{"formula": "CHNH₂(a) → NH₂(a) + CH(a) on the ruthenium (101̄5) surface", "xc": "rev-vdW-DF2", "remark": "this method missed its lab check", "intrinsic activation energy of the surface step, from the adsorbed reactant [eV]": 0.96}
{"formula": "Mo(OH)* → MoO* + H* on Mo(321)", "xc": "optB88-vdW//rev-vdW-DF2", "remark": "the same calculation in rev-vdW-DF2 missed its lab check", "intrinsic activation energy of the surface step, from the adsorbed reactant [eV]": 0.93}